Relaxed structures from a DFT study of B at the coincidence interface of Rh(111) with β-Si3N4(0001)

They can include metastable forms and reference structures, such as a clean host or a free molecule. Learned potentials proposed many of the starting structures, and made any amorphous part.

A slab (BN96Rh125Si72), relaxed in r2SCAN with the first 67 atoms held:
294
Lattice="13.4368 0 0 -6.7184 11.6366 0 0 0 34" pbc="T T F"
N 11.208 1.063 15.329
N 2.041 1.396 15.323
N 6.912 1.42 15.329
N 4.489 4.951 15.323
N 0.187 5.293 15.323
N 8.804 5.268 15.328
N -2.246 8.872 15.328
N 6.876 9.137 15.328
N 2.033 9.157 15.329
Si 5.164 1.599 15.392
Si -1.199 2.487 15.392
Si 9.484 3.669 15.429
Si -1.53 5.523 15.445
Si 5.546 6.323 15.445
Si 2.751 7.554 15.392
Si 5.152 9.348 15.429
Si -1.201 10.26 15.429
Si -4.018 11.432 15.445
N -2.229 3.907 15.501
N 4.496 7.736 15.501
N -2.269 11.634 15.501
N 2.239 3.88 16.629
N 8.957 0.001 16.717
Si 1.521 2.249 16.732
N -0.155 2.424 16.71
N 4.697 2.535 16.71
Si 4.01 4.074 16.732
Si 1.185 5.317 16.732
N 2.175 6.682 16.71
N -4.48 7.759 16.713
Si 10.708 0.245 16.761
Si 7.87 1.396 16.761
N 9.006 2.753 16.848
Si 8.342 6.039 16.802
N 6.59 6.101 16.846
N -1.86 6.539 16.846
Si -2.683 8.087 16.802
Si 7.775 9.151 16.802
Si 1.574 9.999 16.761
N 4.597 10.22 16.848
N -0.169 10.304 16.848
N -4.733 10.638 16.846
Rh 6.217 4.757 18.527
Rh -0.51 6.887 18.527
Rh -5.709 11.633 18.527
Rh 10.272 2.327 18.563
Rh 8.904 4.658 18.646
Rh -1.767 9.263 18.646
Rh 3.595 9.336 18.563
Rh 6.298 9.356 18.646
Rh -0.433 11.614 18.563
Rh -0.466 2.344 18.696
Rh 4.921 2.306 18.696
Rh 2.261 6.99 18.696
Rh 3.647 0.03 18.823
Rh 8.957 0.001 18.842
Rh 11.728 0.05 18.779
Rh 7.529 2.376 18.779
Rh -1.799 4.586 18.823
Rh -3.114 6.835 18.813
Rh 4.869 7.025 18.823
Rh 7.474 7.038 18.813
Rh 0.896 9.214 18.779
Rh -4.362 9.404 18.813
Rh 2.267 2.317 18.878
Rh 0.871 4.637 18.878
Rh 3.578 4.686 18.878
Si 2.949 8.057 6.095
N 4.772 8.126 6.2
N 11.157 3.861 6.49
N -2.231 11.633 6.502
N 11.195 1.029 6.673
N 1.997 1.359 6.704
N 6.937 1.418 6.699
N 8.745 5.319 6.689
N -2.218 8.793 6.702
N 2.057 9.261 6.661
N 7.163 9.429 6.68
N 0.166 5.164 6.754
Si 5.356 1.445 6.943
Si 11.997 2.392 6.939
Si 9.477 3.917 6.939
Si 5.577 9.501 6.859
Si -1.4 10.149 6.943
Si -1.413 5.298 6.97
N 4.119 5.442 6.963
Si 5.282 6.694 7.01
Si -3.92 11.634 6.966
B 2.973 6.358 7.091
Si 1.565 10.057 8.033
N 8.969 0.026 8.1
Si 10.703 0.214 8.066
Si 7.928 1.42 8.064
Si 1.501 2.193 8.074
N 4.693 2.515 8.114
N 2.195 3.796 8.1
Si 8.278 6.174 8.059
N 6.494 6.39 8.133
N -4.455 7.768 8.095
Si -2.712 7.952 8.075
Si 8.012 9.221 8.106
N 4.744 10.248 8.137
N -0.255 2.479 8.165
N 8.985 2.84 8.154
Si 3.889 4.102 8.183
Si 1.069 5.143 8.172
N -2.066 6.295 8.185
N -0.211 10.275 8.152
N -4.325 10.583 8.235
N 2.187 6.469 8.277
N 4.462 7.724 9.408
N 1.974 9.16 9.532
N 4.519 0.044 9.561
N 11.211 1.009 9.584
N 1.966 1.397 9.6
N 6.97 1.489 9.575
Si 5.237 1.656 9.624
Si -1.225 2.437 9.64
Si 9.406 3.703 9.633
N 11.164 3.868 9.559
N 4.511 4.869 9.624
N 8.671 5.301 9.576
Si 5.511 6.306 9.633
Si 2.665 7.548 9.554
N -2.191 8.765 9.589
N 6.973 9.216 9.573
Si 5.217 9.366 9.583
Si -1.185 10.21 9.627
N 0.164 5.256 9.659
Si -1.563 5.474 9.67
Si -3.955 11.477 9.679
Si 10.701 0.174 11.018
Si 7.928 1.411 11.028
Si 1.521 2.269 11.037
N -0.231 2.446 11.05
N 4.712 2.468 11.05
N 2.236 3.881 11.03
Si 8.249 6.161 11.031
N 2.216 6.74 11.031
N -4.478 7.765 11.025
Si -2.732 7.958 11.037
Si 7.925 9.181 11.036
Si 1.534 10.017 11.003
N 4.702 10.19 11.021
N 2.239 11.625 11.01
N 8.944 2.848 11.059
Si 3.98 4.063 11.07
Si 1.193 5.299 11.055
N -2.038 6.339 11.079
N 6.489 6.339 11.05
N -0.216 10.21 11.054
N -4.463 10.6 11.077
N 11.215 1.01 12.461
N 1.997 1.408 12.474
N 6.945 1.437 12.466
Si 5.194 1.602 12.499
Si -1.209 2.453 12.499
Si 9.446 3.692 12.513
N 11.193 3.88 12.504
N 4.502 4.909 12.485
N 0.215 5.332 12.489
N 8.713 5.292 12.47
Si -1.536 5.493 12.534
Si 5.52 6.34 12.521
Si 2.723 7.572 12.48
N 4.478 7.754 12.467
N -2.218 8.789 12.478
N 1.999 9.173 12.457
N 6.937 9.202 12.47
Si 5.187 9.361 12.495
Si -1.197 10.218 12.512
Si -3.989 11.444 12.535
N -2.239 11.634 12.504
N 8.959 0 13.925
Si 10.707 0.181 13.915
Si 7.924 1.42 13.917
Si 1.523 2.27 13.917
N -0.228 2.45 13.918
N 4.708 2.458 13.917
N 8.96 2.843 13.948
N 2.239 3.881 13.914
Si 3.989 4.065 13.925
Si 1.204 5.309 13.922
Si 8.26 6.147 13.928
N 2.241 6.732 13.913
N -4.481 7.76 13.929
Si -2.734 7.963 13.93
Si 7.906 9.17 13.929
Si 1.527 10.029 13.911
N -0.222 10.22 13.948
N 4.696 10.205 13.938
N 6.508 6.325 13.953
N -2.016 6.358 13.963
N -4.503 10.597 13.962
Rh 6.285 1.526 20.849
Rh 11.617 1.545 20.848
Rh 2.25 8.556 20.849
Rh 0.89 1.524 20.923
Rh 4.948 3.885 20.922
Rh 0.877 6.218 20.922
Rh 8.922 6.186 20.915
Rh -3.104 8.508 20.914
Rh 4.916 8.554 20.949
Rh 7.617 8.569 20.913
Rh 3.63 1.54 20.98
Rh 8.952 1.555 20.959
Rh -0.479 3.837 20.98
Rh 2.238 3.872 21.031
Rh 7.598 3.89 20.963
Rh 10.286 3.852 20.952
Rh -1.786 6.184 20.963
Rh 3.565 6.248 20.98
Rh 6.25 6.205 20.965
Rh -0.453 8.508 20.964
Rh 0.889 10.849 20.958
Rh -4.467 10.873 20.964
Rh -1.767 10.855 20.953
Rh 3.593 10.857 20.961
Rh 6.292 10.863 20.966
Rh -0.441 0.772 23.133
Rh 2.244 0.773 23.149
Rh 4.942 0.772 23.14
Rh 7.616 0.774 23.13
Rh 10.303 0.767 23.129
Rh 6.266 3.104 23.133
Rh 8.947 3.104 23.143
Rh 11.637 3.082 23.143
Rh -0.449 5.42 23.149
Rh 4.921 5.428 23.149
Rh 10.289 5.416 23.131
Rh 0.89 7.746 23.133
Rh 3.573 7.767 23.14
Rh 6.268 7.768 23.13
Rh 8.957 7.752 23.093
Rh -3.122 10.074 23.132
Rh -0.45 10.067 23.144
Rh 2.234 10.079 23.13
Rh 4.938 10.086 23.145
Rh 0.886 3.099 23.166
Rh 3.585 3.09 23.166
Rh 2.244 5.433 23.165
Rh 7.595 5.434 23.152
Rh -1.791 7.733 23.152
Rh -5.806 10.09 23.155
Rh -0.458 2.318 25.312
Rh 2.241 2.321 25.338
Rh 4.934 2.315 25.312
Rh 7.611 2.316 25.324
Rh 10.294 2.318 25.304
Rh -1.798 4.643 25.324
Rh 0.894 4.646 25.338
Rh 3.58 4.65 25.336
Rh 6.268 4.643 25.323
Rh 8.953 4.648 25.319
Rh -3.144 6.972 25.298
Rh -0.443 6.976 25.324
Rh 2.241 6.986 25.311
Rh 4.925 6.983 25.324
Rh 7.614 6.986 25.298
Rh -4.472 9.298 25.3
Rh -1.789 9.3 25.32
Rh 0.9 9.303 25.324
Rh 3.584 9.31 25.304
Rh 6.271 9.305 25.32
Rh -5.828 11.634 25.324
Rh -3.129 11.627 25.325
Rh -0.444 11.627 25.304
Rh 2.239 11.629 25.313
Rh 4.924 11.635 25.324
Rh 0.894 1.548 27.476
Rh 3.587 1.544 27.479
Rh 6.271 1.543 27.471
Rh 8.954 1.544 27.471
Rh 11.64 1.551 27.471
Rh -0.455 3.873 27.481
Rh 2.239 3.876 27.492
Rh 4.926 3.875 27.475
Rh 7.612 3.877 27.478
Rh 10.298 3.877 27.475
Rh -1.791 6.205 27.46
Rh 0.896 6.205 27.474
Rh 3.584 6.208 27.479
Rh 6.272 6.202 27.46
Rh 8.956 6.206 27.46
Rh -3.139 8.528 27.462
Rh -0.449 8.528 27.479
Rh 2.243 8.532 27.471
Rh 4.927 8.532 27.476
Rh 7.617 8.528 27.463
Rh -4.483 10.858 27.462
Rh -1.791 10.856 27.476
Rh 0.899 10.858 27.471
Rh 3.581 10.862 27.472
Rh 6.271 10.859 27.478

A slab (BN96Rh125Si72), relaxed in r2SCAN with the first 67 atoms held:
294
Lattice="13.4368 0 0 -6.7184 11.6366 0 0 0 34" pbc="T T F"
N 11.208 1.063 15.329
N 2.041 1.396 15.323
N 6.912 1.42 15.329
N 4.489 4.951 15.323
N 0.187 5.293 15.323
N 8.804 5.268 15.328
N -2.246 8.872 15.328
N 6.876 9.137 15.328
N 2.033 9.157 15.329
Si 5.164 1.599 15.392
Si -1.199 2.487 15.392
Si 9.484 3.669 15.429
Si -1.53 5.523 15.445
Si 5.546 6.323 15.445
Si 2.751 7.554 15.392
Si 5.152 9.348 15.429
Si -1.201 10.26 15.429
Si -4.018 11.432 15.445
N -2.229 3.907 15.501
N 4.496 7.736 15.501
N -2.269 11.634 15.501
N 2.239 3.88 16.629
N 8.957 0.001 16.717
Si 1.521 2.249 16.732
N -0.155 2.424 16.71
N 4.697 2.535 16.71
Si 4.01 4.074 16.732
Si 1.185 5.317 16.732
N 2.175 6.682 16.71
N -4.48 7.759 16.713
Si 10.708 0.245 16.761
Si 7.87 1.396 16.761
N 9.006 2.753 16.848
Si 8.342 6.039 16.802
N 6.59 6.101 16.846
N -1.86 6.539 16.846
Si -2.683 8.087 16.802
Si 7.775 9.151 16.802
Si 1.574 9.999 16.761
N 4.597 10.22 16.848
N -0.169 10.304 16.848
N -4.733 10.638 16.846
Rh 6.217 4.757 18.527
Rh -0.51 6.887 18.527
Rh -5.709 11.633 18.527
Rh 10.272 2.327 18.563
Rh 8.904 4.658 18.646
Rh -1.767 9.263 18.646
Rh 3.595 9.336 18.563
Rh 6.298 9.356 18.646
Rh -0.433 11.614 18.563
Rh -0.466 2.344 18.696
Rh 4.921 2.306 18.696
Rh 2.261 6.99 18.696
Rh 3.647 0.03 18.823
Rh 8.957 0.001 18.842
Rh 11.728 0.05 18.779
Rh 7.529 2.376 18.779
Rh -1.799 4.586 18.823
Rh -3.114 6.835 18.813
Rh 4.869 7.025 18.823
Rh 7.474 7.038 18.813
Rh 0.896 9.214 18.779
Rh -4.362 9.404 18.813
Rh 2.267 2.317 18.878
Rh 0.871 4.637 18.878
Rh 3.578 4.686 18.878
N 4.721 7.575 6.314
B 3.645 6.568 6.386
N -2.055 3.961 6.532
N -2.212 11.619 6.498
N 11.199 1.085 6.689
N 2.049 1.395 6.699
N 6.956 1.414 6.666
N 8.898 5.324 6.748
Si 5.818 6.206 6.686
N -2.175 8.772 6.721
N 1.566 8.889 6.735
N 6.964 9.137 6.726
N 4.322 5.279 6.764
N 0.378 5.751 6.765
Si 1.784 7.263 6.78
Si 5.376 1.445 6.913
Si -1.362 2.399 6.934
Si 5.363 9.05 6.898
Si 2.82 0.011 6.954
Si 9.651 3.93 6.988
Si -1.245 5.468 6.968
Si -1.367 10.139 6.957
Si 10.707 0.124 8.004
Si 7.962 1.375 8.016
Si 1.479 9.937 8.037
N 2.246 11.557 7.992
Si 1.552 2.231 8.067
N 4.702 2.516 8.08
N 9.056 2.807 8.14
N 2.217 3.852 8.06
Si 3.933 4.145 8.056
Si 8.357 6.149 8.123
N -4.425 7.764 8.132
Si -2.698 7.975 8.105
Si 7.944 9.159 8.075
N 4.65 10.1 8.077
N -0.197 2.527 8.159
N -2.005 6.318 8.213
N 6.603 6.266 8.207
N -0.252 10.336 8.22
N -4.402 10.576 8.175
Si 1.195 5.232 8.259
N 2.145 6.636 8.373
N 11.246 0.946 9.536
N 6.987 1.482 9.543
N 4.505 7.734 9.526
N 4.479 0.056 9.559
N 1.974 1.413 9.585
Si 5.237 1.665 9.588
Si -1.206 2.401 9.619
Si 9.437 3.672 9.641
N 11.189 3.837 9.566
N 4.491 4.886 9.559
N 8.765 5.284 9.626
Si 5.535 6.305 9.594
Si 2.732 7.586 9.636
N -2.198 8.786 9.619
N 1.983 9.169 9.583
N 6.97 9.219 9.581
Si 5.215 9.348 9.588
Si -3.991 11.467 9.643
N 0.176 5.226 9.667
Si -1.554 5.452 9.687
Si -1.212 10.244 9.661
Si 10.711 0.163 10.998
Si 7.928 1.409 11.011
Si 1.527 2.27 11.028
N -0.228 2.424 11.043
N 4.73 2.48 11.026
N 2.241 3.88 11.024
Si 3.989 4.076 11.017
Si 8.256 6.145 11.046
N -4.478 7.756 11.047
Si -2.734 7.956 11.048
Si 7.923 9.175 11.03
Si 1.534 10.03 11.015
N 4.71 10.194 11.028
N 2.246 11.634 11.001
N 8.957 2.833 11.067
Si 1.206 5.3 11.076
N -2.023 6.337 11.087
N 6.5 6.307 11.051
N 2.238 6.728 11.081
N -0.22 10.235 11.077
N -4.475 10.604 11.064
N 4.476 0.004 12.507
N 11.215 1.009 12.451
N 2.001 1.411 12.47
N 6.946 1.441 12.459
Si 5.194 1.611 12.481
Si -1.206 2.446 12.491
Si 9.451 3.687 12.515
N -2.238 3.876 12.509
N 4.501 4.906 12.464
N 0.216 5.324 12.5
N 8.722 5.284 12.489
Si -1.534 5.489 12.539
Si 5.526 6.336 12.508
Si 2.734 7.574 12.507
N 4.485 7.755 12.506
N -2.219 8.791 12.489
N 2 9.177 12.472
N 6.941 9.2 12.473
Si 5.19 9.361 12.496
Si -1.199 10.225 12.522
Si -3.99 11.445 12.521
N 8.958 0.003 13.93
Si 10.707 0.182 13.905
Si 7.922 1.422 13.908
Si 1.525 2.269 13.91
N -0.227 2.447 13.918
N 4.712 2.459 13.913
N 2.242 3.88 13.919
Si 3.996 4.067 13.906
Si 1.208 5.306 13.925
Si 8.256 6.144 13.929
N 2.239 6.729 13.932
N 8.955 7.759 13.944
Si -2.737 7.961 13.931
Si 7.907 9.171 13.924
Si 1.526 10.033 13.912
N 4.7 10.21 13.944
N 8.963 2.84 13.955
N 6.507 6.318 13.958
N -2.014 6.358 13.969
N -0.223 10.225 13.96
N -4.502 10.6 13.961
Rh 11.618 1.545 20.849
Rh 2.249 8.556 20.849
Rh 0.89 1.524 20.922
Rh 6.286 1.527 20.85
Rh 4.948 3.885 20.922
Rh 0.877 6.218 20.921
Rh 8.922 6.186 20.914
Rh -3.104 8.508 20.913
Rh 4.916 8.555 20.949
Rh 7.617 8.569 20.913
Rh 3.631 1.54 20.979
Rh 8.952 1.556 20.959
Rh -0.479 3.838 20.98
Rh 2.239 3.873 21.031
Rh 7.598 3.891 20.963
Rh 10.287 3.853 20.952
Rh -1.786 6.184 20.963
Rh 3.565 6.249 20.98
Rh 6.25 6.205 20.964
Rh -0.454 8.508 20.964
Rh 0.889 10.849 20.958
Rh -4.467 10.873 20.963
Rh -1.767 10.855 20.953
Rh 3.593 10.857 20.961
Rh 6.292 10.863 20.966
Rh -0.441 0.772 23.133
Rh 2.244 0.774 23.149
Rh 4.942 0.772 23.14
Rh 7.616 0.775 23.129
Rh 10.303 0.767 23.128
Rh 6.266 3.105 23.133
Rh 8.947 3.105 23.143
Rh 11.637 3.083 23.143
Rh -0.449 5.42 23.149
Rh 4.921 5.428 23.149
Rh 10.289 5.416 23.131
Rh 0.89 7.747 23.134
Rh 3.574 7.767 23.14
Rh 6.268 7.768 23.129
Rh 8.957 7.752 23.093
Rh -3.122 10.074 23.132
Rh -0.45 10.068 23.144
Rh 2.234 10.079 23.13
Rh 4.938 10.086 23.145
Rh 0.887 3.099 23.166
Rh 3.585 3.091 23.167
Rh 2.244 5.434 23.165
Rh 7.595 5.434 23.152
Rh -1.791 7.734 23.152
Rh -5.806 10.091 23.155
Rh 11.642 -0.001 25.324
Rh -0.458 2.319 25.312
Rh 2.241 2.321 25.338
Rh 4.934 2.316 25.312
Rh 7.611 2.317 25.324
Rh 10.294 2.318 25.304
Rh -1.798 4.644 25.324
Rh 0.894 4.646 25.338
Rh 6.268 4.644 25.323
Rh 8.953 4.648 25.319
Rh 3.58 4.65 25.336
Rh -3.144 6.973 25.298
Rh -0.443 6.977 25.323
Rh 2.241 6.987 25.311
Rh 4.925 6.984 25.324
Rh 7.614 6.986 25.298
Rh -4.472 9.299 25.3
Rh -1.789 9.3 25.32
Rh 0.9 9.304 25.324
Rh 3.584 9.31 25.304
Rh 6.272 9.305 25.32
Rh -5.828 11.635 25.324
Rh -3.129 11.627 25.324
Rh -0.444 11.628 25.304
Rh 2.239 11.63 25.312
Rh 0.894 1.548 27.476
Rh 3.587 1.545 27.479
Rh 6.271 1.544 27.472
Rh 8.955 1.545 27.47
Rh 11.64 1.551 27.471
Rh -0.455 3.874 27.481
Rh 2.239 3.877 27.492
Rh 4.927 3.876 27.475
Rh 7.612 3.878 27.478
Rh 10.298 3.877 27.475
Rh -1.791 6.206 27.46
Rh 0.896 6.206 27.474
Rh 3.584 6.209 27.479
Rh 6.272 6.203 27.46
Rh 8.956 6.207 27.46
Rh -3.139 8.529 27.462
Rh -0.449 8.529 27.479
Rh 2.243 8.533 27.471
Rh 4.927 8.533 27.476
Rh 7.617 8.529 27.463
Rh -4.483 10.859 27.462
Rh -1.791 10.857 27.476
Rh 0.899 10.858 27.471
Rh 3.581 10.862 27.472
Rh 6.271 10.86 27.478

A slab (N96Rh125Si72), relaxed in r2SCAN with the first 67 atoms held:
293
Lattice="13.4368 0 0 -6.7184 11.6366 0 0 0 34" pbc="T T F"
N 11.208 1.063 15.329
N 2.041 1.396 15.323
N 6.912 1.42 15.329
N 4.489 4.951 15.323
N 0.187 5.293 15.323
N 8.804 5.268 15.328
N -2.246 8.872 15.328
N 6.876 9.137 15.328
N 2.033 9.157 15.329
Si 5.164 1.599 15.392
Si -1.199 2.487 15.392
Si 9.484 3.669 15.429
Si -1.53 5.523 15.445
Si 5.546 6.323 15.445
Si 2.751 7.554 15.392
Si 5.152 9.348 15.429
Si -1.201 10.26 15.429
Si -4.018 11.432 15.445
N -2.229 3.907 15.501
N 4.496 7.736 15.501
N -2.269 11.634 15.501
N 2.239 3.88 16.629
N 8.957 0.001 16.717
Si 1.521 2.249 16.732
N -0.155 2.424 16.71
N 4.697 2.535 16.71
Si 4.01 4.074 16.732
Si 1.185 5.317 16.732
N 2.175 6.682 16.71
N -4.48 7.759 16.713
Si 10.708 0.245 16.761
Si 7.87 1.396 16.761
N 9.006 2.753 16.848
Si 8.342 6.039 16.802
N 6.59 6.101 16.846
N -1.86 6.539 16.846
Si -2.683 8.087 16.802
Si 7.775 9.151 16.802
Si 1.574 9.999 16.761
N 4.597 10.22 16.848
N -0.169 10.304 16.848
N -4.733 10.638 16.846
Rh 6.217 4.757 18.527
Rh -0.51 6.887 18.527
Rh -5.709 11.633 18.527
Rh 10.272 2.327 18.563
Rh 8.904 4.658 18.646
Rh -1.767 9.263 18.646
Rh 3.595 9.336 18.563
Rh 6.298 9.356 18.646
Rh -0.433 11.614 18.563
Rh -0.466 2.344 18.696
Rh 4.921 2.306 18.696
Rh 2.261 6.99 18.696
Rh 3.647 0.03 18.823
Rh 8.957 0.001 18.842
Rh 11.728 0.05 18.779
Rh 7.529 2.376 18.779
Rh -1.799 4.586 18.823
Rh -3.114 6.835 18.813
Rh 4.869 7.025 18.823
Rh 7.474 7.038 18.813
Rh 0.896 9.214 18.779
Rh -4.362 9.404 18.813
Rh 2.267 2.317 18.878
Rh 0.871 4.637 18.878
Rh 3.578 4.686 18.878
N 4.808 7.833 6.251
N -2.069 3.984 6.535
N -2.217 11.597 6.509
N 11.181 1.122 6.698
N 2.022 1.366 6.715
N 6.948 1.407 6.668
N 4.514 4.962 6.711
N 8.909 5.363 6.732
N -2.127 8.733 6.749
N 1.265 8.943 6.714
N 7.11 9.515 6.695
N 0.282 5.875 6.791
Si 5.531 9.185 6.835
Si 5.369 1.425 6.933
Si -1.362 2.421 6.942
Si 5.28 6.387 6.853
Si 9.613 3.947 6.97
Si -1.367 5.514 6.972
Si -1.358 10.129 6.97
Si -3.908 11.627 6.966
Si 1.207 7.373 7.054
Si 10.726 0.132 8.008
Si 7.95 1.394 8.014
Si 4.034 4.09 8.023
N 2.248 11.571 7.984
Si 1.56 2.221 8.075
N 4.677 2.417 8.141
N 9.038 2.828 8.131
N 2.249 3.834 8.055
Si 8.25 6.188 8.067
N 6.505 6.367 8.142
N -4.465 7.787 8.114
Si -2.743 7.995 8.126
Si 7.97 9.239 8.076
Si 1.433 10.006 8.058
N 4.7 10.147 8.071
N -0.196 2.563 8.166
Si 1.246 5.185 8.249
N -4.309 10.577 8.238
N -2.044 6.339 8.254
N 2.142 6.668 8.262
N -0.28 10.388 8.264
N 11.236 0.97 9.544
N 4.492 7.742 9.543
N 4.488 0.051 9.647
N 1.968 1.411 9.602
N 6.995 1.485 9.554
Si 5.241 1.642 9.621
Si -1.218 2.421 9.624
Si 9.409 3.704 9.627
N 11.175 3.858 9.57
N 4.495 4.877 9.571
N 0.19 5.244 9.637
N 8.697 5.301 9.587
Si 5.532 6.306 9.588
Si 2.751 7.596 9.596
N -2.207 8.787 9.636
N 1.966 9.17 9.551
N 6.972 9.242 9.579
Si 5.216 9.365 9.563
Si -1.555 5.458 9.695
Si -1.23 10.249 9.697
Si -3.97 11.479 9.682
Si 10.715 0.166 10.996
Si 7.934 1.415 11.011
Si 1.523 2.274 11.034
N -0.234 2.442 11.047
N 4.732 2.479 11.048
N 2.238 3.883 11.032
Si 3.994 4.076 11.017
Si 8.241 6.153 11.029
N 2.23 6.736 11.039
N 8.955 7.759 11.05
Si 7.917 9.181 11.027
Si 1.534 10.03 11.011
N 4.706 10.197 11.023
N 2.248 11.633 11
N 8.955 2.848 11.06
Si 1.208 5.301 11.065
N -2.02 6.34 11.096
N 6.492 6.322 11.051
Si -2.742 7.957 11.058
N -0.216 10.221 11.095
N -4.477 10.605 11.089
N 4.479 0.003 12.537
N 11.215 1.012 12.454
N 1.998 1.412 12.477
N 6.95 1.439 12.462
Si 5.196 1.611 12.491
Si -1.209 2.451 12.493
Si 9.448 3.693 12.51
N -2.24 3.88 12.517
N 4.495 4.911 12.469
N 0.218 5.329 12.492
N 8.719 5.29 12.478
Si -1.534 5.49 12.543
Si 5.522 6.338 12.504
Si 2.735 7.57 12.487
N 4.481 7.755 12.507
N -2.221 8.79 12.499
N 2.003 9.174 12.463
N 6.936 9.2 12.475
Si 5.186 9.362 12.488
Si -1.199 10.224 12.534
Si -3.99 11.445 12.535
N 8.96 0.001 13.932
Si 10.709 0.18 13.903
Si 7.925 1.422 13.907
Si 1.523 2.272 13.911
N -0.228 2.45 13.922
N 4.713 2.462 13.922
N 2.241 3.882 13.927
Si 3.996 4.068 13.905
Si 1.209 5.308 13.92
Si 8.253 6.144 13.922
N 2.237 6.732 13.923
N 8.953 7.758 13.949
Si -2.74 7.961 13.932
Si 7.904 9.17 13.92
Si 1.53 10.031 13.907
N 4.699 10.209 13.945
N 8.963 2.842 13.954
N 6.505 6.318 13.959
N -2.014 6.358 13.974
N -0.218 10.22 13.968
N -4.505 10.598 13.971
Rh 11.618 1.544 20.849
Rh 2.249 8.556 20.85
Rh 0.89 1.524 20.922
Rh 6.286 1.527 20.85
Rh 4.947 3.885 20.922
Rh 0.877 6.217 20.921
Rh 8.921 6.185 20.913
Rh -3.104 8.508 20.913
Rh 4.916 8.554 20.949
Rh 7.617 8.569 20.912
Rh 3.631 1.54 20.979
Rh 8.952 1.556 20.958
Rh -0.479 3.837 20.979
Rh 2.238 3.872 21.032
Rh 7.598 3.89 20.963
Rh 10.286 3.852 20.951
Rh -1.786 6.184 20.962
Rh 3.565 6.249 20.979
Rh 6.25 6.205 20.963
Rh -0.454 8.508 20.964
Rh 0.889 10.849 20.957
Rh -4.467 10.873 20.963
Rh -1.767 10.855 20.953
Rh 3.593 10.857 20.96
Rh 6.292 10.863 20.966
Rh -0.441 0.771 23.133
Rh 2.244 0.773 23.149
Rh 4.942 0.772 23.14
Rh 7.616 0.775 23.128
Rh 10.303 0.767 23.128
Rh 6.266 3.104 23.133
Rh 8.947 3.104 23.143
Rh 11.637 3.083 23.143
Rh -0.449 5.419 23.148
Rh 4.921 5.428 23.148
Rh 10.289 5.416 23.13
Rh 0.89 7.746 23.133
Rh 3.574 7.767 23.14
Rh 6.268 7.768 23.128
Rh 8.957 7.752 23.092
Rh -3.122 10.074 23.131
Rh -0.45 10.067 23.144
Rh 2.234 10.079 23.129
Rh 4.938 10.086 23.145
Rh 0.886 3.099 23.166
Rh 3.585 3.09 23.166
Rh 2.244 5.433 23.165
Rh 7.595 5.434 23.152
Rh -1.791 7.733 23.152
Rh -5.806 10.09 23.154
Rh -0.458 2.318 25.311
Rh 2.241 2.321 25.338
Rh 4.934 2.315 25.311
Rh 7.61 2.316 25.323
Rh 10.294 2.318 25.304
Rh -1.799 4.643 25.323
Rh 0.894 4.646 25.337
Rh 3.58 4.65 25.336
Rh 6.268 4.643 25.322
Rh 8.953 4.648 25.318
Rh -3.144 6.972 25.298
Rh -0.443 6.976 25.323
Rh 2.241 6.986 25.31
Rh 4.925 6.983 25.323
Rh 7.614 6.986 25.297
Rh -4.472 9.298 25.299
Rh -1.79 9.3 25.32
Rh 0.9 9.304 25.323
Rh 3.584 9.31 25.304
Rh 6.272 9.305 25.32
Rh -5.828 11.634 25.323
Rh -3.129 11.627 25.324
Rh -0.444 11.628 25.303
Rh 2.239 11.63 25.311
Rh 4.924 11.635 25.323
Rh 0.894 1.548 27.475
Rh 3.587 1.544 27.479
Rh 6.271 1.543 27.471
Rh 8.954 1.545 27.47
Rh 11.64 1.551 27.471
Rh -0.455 3.873 27.48
Rh 2.239 3.876 27.492
Rh 4.926 3.875 27.475
Rh 7.612 3.878 27.477
Rh 10.298 3.877 27.475
Rh -1.791 6.205 27.46
Rh 0.896 6.205 27.474
Rh 3.584 6.208 27.479
Rh 6.272 6.202 27.46
Rh 8.956 6.206 27.46
Rh -3.139 8.528 27.461
Rh -0.449 8.528 27.478
Rh 2.242 8.533 27.47
Rh 4.927 8.532 27.475
Rh 7.617 8.528 27.462
Rh -4.483 10.858 27.461
Rh -1.791 10.856 27.475
Rh 0.899 10.858 27.471
Rh 3.581 10.862 27.471
Rh 6.271 10.859 27.477
